Calculated properties

| crystal | symmetry | case | functional | remark | result |
|---|---|---|---|---|---|
| iridium nickel germanide (IrNiGe2) | Pmn2_1, orthorhombic | (100) facet, 7.3 Å thick film | GGA-PBE | - | N(E) within ~0.2 eV of EF 0.602 states/eV per atom |
| hafnium ditelluride (HfTe2) | P-3m1, trigonal | atomically thin sheet, 2 layers thick | PBE+D3(BJ) | - | N(E) within ~0.2 eV of EF 0.280 states/eV per atom |
| Ga2CO | P3m1 | (11-20) surface, 5.0 Å film | WC | doubtful | N(E) within ~0.2 eV of EF 0.141 states/eV per atom |
| barium platinum silicide (BaPtSi3) | I4mm, tetragonal | (100) facet, 4.4 Å thick film | GGA-PBEsol | doubtful | N(E) within ~0.2 eV of EF 0.575 states/eV per atom |
| FeGa intermetallic | Pm-3m, cubic | (110) facet, 8.1 Å thick film | GGA-PBEsol | - | N(E) within ~0.2 eV of EF 0.945 states/eV per atom; DOS spin polarization near EF -37.77 %; highest spin magnetic moment among all atomic sites 2.212 Bohr magnetons |
| zirconium nitride (ZrN) | P6_3/mmc, hexagonal | - | GGA-PBE | - | N(E) within ~0.2 eV of EF 0.278 states/eV per atom |
| tin antimonide (SnSb) | I-4m2, tetragonal | (100) facet, 9.1 Å thick film | GGA-PBE | - | N(E) within ~0.2 eV of EF 0.437 states/eV per atom |
| Li2PdIn intermetallic | F-43m, cubic | (110) facet, 4.5 Å thick film | LDA | - | N(E) within ~0.2 eV of EF 0.353 states/eV per atom |
| nickel cobalt germanide (NiCo2Ge2) | P3m1, trigonal | (11-20) facet, 3.8 Å thick film | LDA | - | N(E) within ~0.2 eV of EF 1.198 states/eV per atom |
| W3Mo2 | I4/mmm | (110) surface, 8.9 Å film | GGA-PBEsol | doubtful | N(E) within ~0.2 eV of EF 0.834 states/eV per atom |
| TiRhCoAl intermetallic | P4mm, tetragonal | (110) facet, 6.4 Å thick film | GGA-PBE | - | N(E) within ~0.2 eV of EF 0.530 states/eV per atom |
| MnP-type NiSi | Pnma | (100) surface, 7.8 Å film | GGA-PBE | - | N(E) within ~0.2 eV of EF 0.564 states/eV per atom |
| cadmium tin telluride (CdSn2Te3) | P-3m1, trigonal | - | WC | doubtful | N(E) within ~0.2 eV of EF 0.099 states/eV per atom |
| iron titanium sulfide (FeTi2S4) | C2/m, monoclinic | - | GGA-PBEsol | - | N(E) within ~0.2 eV of EF 0.551 states/eV per atom |
| Janus PtSSe | P3m1, trigonal | atomically thin sheet, 3 layers thick | rev-vdW-DF2 | doubtful | N(E) within ~0.2 eV of EF 0.160 states/eV per atom |
| MgHg2 intermetallic | C2/m, monoclinic | - | GGA-PBE | - | N(E) within ~0.2 eV of EF 0.296 states/eV per atom |